Simulation summary

K2TlInCl8 (space group I-4), at 1 GPa
functional: DFT (PBEsol)
computed electronic band gap: 2.6 eV

PtCd5 (space group P-62m, no. 189)
functional: HSE06 hybrid DFT
computed electronic band gap: 0.0 eV

TaWSe3S (space group Pm, no. 6), under biaxial strain of +1.5% in the (001) plane
functional: rVV10
computed electronic band gap: 0.0 eV

Cd4SnSb (space group P4/mmm), on the lattice of Mg4SnSb
functional: HSE06 hybrid DFT
computed electronic band gap: 0.0 eV

Ca2Ta2O7 (space group Fd-3m, no. 227)
functional: DFT (PBEsol)
computed electronic band gap: 2.4 eV

Rb2InBiCl6 (space group R3, no. 146)
functional: HSE06 hybrid DFT
computed electronic band gap: 3.0 eV

cubic InP (space group F-43m, no. 216), +1.2% shear, axes [110] and [001]
functional: HSE06 hybrid DFT
computed electronic band gap: 1.4 eV
experiment: unstrained InP (cubic (-43m), F-43m): band gap = 1.35 eV

W2Ru5Cu (space group Amm2, no. 38)
functional: SOGGA
computed electronic band gap: 0.0 eV